Simulation summary

Formula, Case, Functional, Remark, Result
protolytic cleavage of a ligand from AlH(CH₃)₂ by HN(CH₃)₂ yielding Al(N(CH₃)₂)(CH₃)₂ and H₂ in the gas phase, -, ωB97X-D3(BJ), -, length of the reacting Al–H bond in the first reactant 1.59 angstrom; Mayer bond order of the reacting Al-H bond in the first reactant 0.94; q_Hirshfeld(Al) in the first reactant 0.55 e; internuclear distance of the reacting H–N bond in the second reactant 1.01 angstrom; second-reactant Mayer bond order for the H–N bond that undergoes reaction 0.98
"bare, unpassivated (101) surface of the anatase polymorph of TiO₂", "surface O atom (bonded to 2 Ti, and to Ti of the adsorbate; level with the adsorbate-free surface's top heavy atom; one of 2 alike) beside intact adsorbed TiCl4, areal coverage of 0.86 per square nanometer", r2SCAN+rVV10, -, smallest bonded O–Ti distance 1.94 angstrom; maximum O–Ti bond length 2.05 angstrom; oxygen–titanium bond distance to the adsorbate 1.90 angstrom
Al₃O₃N in non-crystalline form, "reaction Al-O + H2 → Al-H + H-O of one molecule with one Al-O bond, single representative site, d(Al–O) = 1.79 Å, attacked Al coordination: 2 O + 2 N, leaving O coordination: 3 Al, ∠Al–O–Al = 119° and 139° to the breaking bond", r2SCAN+rVV10, not checked against measurements; a learned potential made the glass; the search is unsure in glasses with a metal, pre-reaction complex (PRC) formation energy from the free gas molecule and the empty glass host 1.09 eV
"NO adsorbed on GaN(0001), with OH on three in four of the top Ga atoms and H2O on the rest", "coverage 0.95 per nm², intact", ωB97M-V//r2SCAN+rVV10, "not checked against measurements; the slab has an unscreened polarization field; the surface is metastable, as it has a lower form", "adsorption energy, defined as E(adsorbate/surface) − E(surface) − E(free adsorbate) -0.16 eV"